compound & space group & case & method & result \\
\hline
Cu$_4$MnPd & F-43m, #216 & $\mathrm{Va_{Cu}}^{0}$ center, 24 atoms/cell & PBEsol & density of states within about 0.4 eV of the Fermi level 0.473 states/eV per atom; spin polarisation near the Fermi level -21.64 %; net spin moment of the cell 16.6 μB; largest spin moment on one atom 3.955 μB \\
hcp Ru & P63/mmc & Mg substituting for Ru, 1 in 36 & BEEF-vdW & density of states within about 0.4 eV of the Fermi level 0.878 states/eV per atom \\
As$_3$MoNb & C2/m, #12 & $\mathrm{Va_{As}}^{0}$ center (next to 3 Mo and 1 Nb), 30 atoms/cell & BEEF-vdW & density of states within about 0.4 eV of the Fermi level 0.520 states/eV per atom \\
Co$_2$Sn$_4$Zn & R-3m, #166 & - & GAM & density of states within about 0.4 eV of the Fermi level 0.559 states/eV per atom \\
Al$_5$PdRh$_4$ & P4/mmm, #123 & - & r2SCAN & density of states within about 0.4 eV of the Fermi level 0.285 states/eV per atom \\
CaCu$_4$In$_8$ & C2/m, #12 & $\mathrm{Cu_{In}}^{0}$ center (10-fold site), 26 atoms/cell & PBEsol & density of states within about 0.4 eV of the Fermi level 0.326 states/eV per atom \\
Co$_3$Pt$_3$Ti$_2$ & R-3m, #166 & - & optB88-vdW & density of states within about 0.4 eV of the Fermi level 0.794 states/eV per atom; spin polarisation near the Fermi level -52.04 %; largest spin moment on one atom 1.078 μB \\
Hf$_2$PbPt & P4/mmm, #123 & - & r2SCAN & density of states within about 0.4 eV of the Fermi level 0.812 states/eV per atom; energy of mixing from Hf3Pb and Pt3Pb in the Pm-3m structure -323.3 meV/atom \\
Pt$_2$Si$_2$TiZr & Pmc2$_1$, #26 & $\mathrm{Zn_{Pt}}$ center (next to 2 Pt, 4 Si, 4 Ti and 2 Zr), site fraction 1/8 & r2SCAN & density of states within about 0.4 eV of the Fermi level 0.415 states/eV per atom \\
Nb2V3Fe & R-3m & Zn substituting for Fe, 1 in 4 & r2SCAN & density of states within about 0.4 eV of the Fermi level 0.913 states/eV per atom \\
CuMg$_4$Pt$_5$ & P4/mmm, #123 & $\mathrm{Cu_{Mg}}^{0}$ center (site 1 of 2), 40 atoms/cell & r2SCAN & density of states within about 0.4 eV of the Fermi level 0.272 states/eV per atom \\
CGaNTi$_3$ & P-3m1, #164 & $\mathrm{Va_{Ti}}^{0}$ center (next to 6 N), 48 atoms/cell & r2SCAN & density of states within about 0.4 eV of the Fermi level 0.347 states/eV per atom \\
Au$_2$CuPd$_5$ & Pbam, #55 & $\mathrm{Au_{Cu}}^{0}$ center, 32 atoms/cell & r2SCAN+SOC & density of states within about 0.4 eV of the Fermi level 0.999 states/eV per atom \\
Ti4SnBiN2 & P-6m2 & Sb substituting for Bi, 1 in 4 & r2SCAN & density of states within about 0.4 eV of the Fermi level 0.566 states/eV per atom \\
Al$_5$Co$_2$ & P6$_3$/mmc, #194 & - & SOGGA11 & density of states within about 0.4 eV of the Fermi level 0.301 states/eV per atom \\
AuCu5Sn4 & P1 & - & r2SCAN+SOC & density of states within about 0.4 eV of the Fermi level 0.299 states/eV per atom \\
Cu$_4$La$_2$MgSi$_3$ & P-4m2, #115 & $\mathrm{Ca_{Mg}}$ center, site fraction 1/4 & r2SCAN+SOC & density of states within about 0.4 eV of the Fermi level 0.419 states/eV per atom \\
Ge$_4$NbNi$_3$Ti$_4$ & Pm, #6 & - & WC & density of states within about 0.4 eV of the Fermi level 0.715 states/eV per atom \\
FrRbO4 & C2/m & Cl substituting for O (site 1 of 2), 1 in 16 & r2SCAN & density of states within about 0.4 eV of the Fermi level 1.314 states/eV per atom \\
Al$_2$GaPt$_4$Y & R-3m, #166 & $\mathrm{Zn_{Ga}}$ center, site fraction 1/4 & r2SCAN & density of states within about 0.4 eV of the Fermi level 0.250 states/eV per atom \\
AlCNb$_2$ MAX phase & P6$_3$/mmc, #194 & $\mathrm{Bi_{Nb}}$ center, site fraction 1/16 & WC & density of states within about 0.4 eV of the Fermi level 0.407 states/eV per atom \\
HfNi & P31m, #157 & - & r2SCAN & density of states within about 0.4 eV of the Fermi level 0.820 states/eV per atom \\
Cu$_2$GaLa$_2$ & P4/mbm, #127 & $\mathrm{Zn_{Ga}}$ center, site fraction 1/6 & HSE12 & density of states within about 0.4 eV of the Fermi level 0.560 states/eV per atom \\
NbS$_5$TeW$_2$ & Cm, #8 & $\mathrm{As_{S}}$ center (site 2 of 5), As doping level: 10% & LDA & density of states within about 0.4 eV of the Fermi level 0.482 states/eV per atom \\
PPdRu & F-43m, #216 & $\mathrm{Au_{Pd}}$ center, site fraction 1/8 & r2SCAN & density of states within about 0.4 eV of the Fermi level 0.390 states/eV per atom \\
UAs & Fm-3m & Zn substituting for As, 1 in 16 & PBEsol & density of states within about 0.4 eV of the Fermi level 2.909 states/eV per atom; spin polarisation near the Fermi level 69.17 %; largest spin moment on one atom 1.879 μB \\
AlMg$_2$Rh$_2$ & P4/mbm, #127 & $\mathrm{Pb_{Mg}}$ center, site fraction 1/12 & r2SCAN+rVV10 & density of states within about 0.4 eV of the Fermi level 0.290 states/eV per atom \\
Y2TeSe & P63/mmc & - & PBEsol & density of states within about 0.4 eV of the Fermi level 0.350 states/eV per atom \\
HfZrTi4N6 & P3m1 & - & PBEsol & density of states within about 0.4 eV of the Fermi level 0.387 states/eV per atom \\
HfMoN & P3m1, #156 & $\mathrm{Va_{Mo}}^{0}$ center, 27 atoms/cell & HSE06 & density of states within about 0.4 eV of the Fermi level 0.294 states/eV per atom \\
PRh$_4$Si & R-3m, #166 & - & HISS & density of states within about 0.4 eV of the Fermi level 0.326 states/eV per atom \\
AuBiSr$_2$ & P4/mmm, #123 & $\mathrm{Au_{i}}^{0}$ center, 32 atoms/cell & PBEsol & density of states within about 0.4 eV of the Fermi level 0.341 states/eV per atom \\